| Crystal | Symmetry | Case | Functional | Calculated smallest direct gap [eV] |
|---|---|---|---|---|
| InAlSbAs | P3m1 | (11-20) surface, 4.3 Å film | PBEsol | 1.678 |